[DD-r2SCAN] monoclinic HfO2, Ru on the Hf site, μ_tot(q = -3) = 1 μB, μ_tot(q = -4) = 0 μB, q = -3 in a metastable atomic configuration (remark: one charge is never the lowest (negative U)): transition level above valence band (-3/-4) = 5.36 eV, transition level below conduction band (-3/-4) = 1.22 eV